Computed values

Calculations on Sn on a lattice site paired with interstitial Cr (Sn_Si–Cr_i) in diamond cubic Si (charge +1, spin 5/2, about C2v symmetry, nucleus: Si with 3 Si at 2.32 to 2.39 Å, 1 Cr at 2.51 Å and 1 Sn at 2.61 Å, 2.51 Å from the atom with the most spin, mean of 2 alike) with r2SCAN on HSE06 geometries (remark: the isotropic part lacks core polarization) yield an isotropic ²⁹Si hyperfine coupling a of 5.77 MHz and an axial ²⁹Si hyperfine coupling b (A∥ = a + 2b) of 1.03 MHz. With DD-PBE0 on HSE06 geometries, we obtain for vanadium at the Si position in sinoite (N2OSi2) (charge -2, spin 3/2, about C1 symmetry, nucleus: Si with 1 O at 1.63 Å and 3 N at 1.63 to 1.75 Å, 3.06 Å from the atom with the most spin) (remark: the isotropic part lacks core polarization) an isotropic ²⁹Si hyperfine coupling a of -8.34 MHz and an axial ²⁹Si hyperfine coupling b (A∥ = a + 2b) of 0.47 MHz. With PBEsol on HSE06 geometries, we obtain for Mn on Si's site in zinc-blende SiGe (F-43m) (an ordered alloy, charge 0, spin 3/2, about C3v symmetry, nucleus: Si with 4 Ge at 2.37 to 2.40 Å, 4.01 Å from the atom with the most spin, mean of 3 alike) (remark: may be spin-contaminated; sensitive to the k-mesh; the isotropic part lacks core polarization) an isotropic ²⁹Si hyperfine coupling a of -8.96 MHz and an axial ²⁹Si hyperfine coupling b (A∥ = a + 2b) of -0.98 MHz. With DD-PBE0 on HSE06 geometries, we obtain for W at the Si position (W_Si) in 3C-CSi (3C polytype, charge 0, spin 1, about Td symmetry, nucleus: Si with 4 C at 1.88 to 1.89 Å, 5.35 Å from the atom with the most spin, mean of 12 alike) (remark: the isotropic part lacks core polarization) an isotropic ²⁹Si hyperfine coupling a of -1.28 MHz and an axial ²⁹Si hyperfine coupling b (A∥ = a + 2b) of -0.09 MHz. With PBEsol on HSE06 geometries, we obtain for C at the Si position paired with Zr at the Si position (C_Si–Zr_Si) in α-quartz O2Si (P3221, #154) (charge +1, spin 1/2, about C1 symmetry, nucleus: Si with 4 O at 1.60 to 1.68 Å, 1.68 Å from the atom with the most spin) (remark: the isotropic part lacks core polarization) an isotropic ²⁹Si hyperfine coupling a of 37.4 MHz and an axial ²⁹Si hyperfine coupling b (A∥ = a + 2b) of -0.79 MHz. Calculations on Cd at the Si position (Cd_Si) in β-N4Si3 (charge -1, spin 1/2, about Cs symmetry, nucleus: Si with 4 N at 1.73 to 1.74 Å, 3.3 Å from the atom with the most spin, mean of 2 alike) with PBEsol on HSE06 geometries (remark: the isotropic part lacks core polarization) yield an isotropic ²⁹Si hyperfine coupling a of 3.16 MHz and an axial ²⁹Si hyperfine coupling b (A∥ = a + 2b) of -0.38 MHz.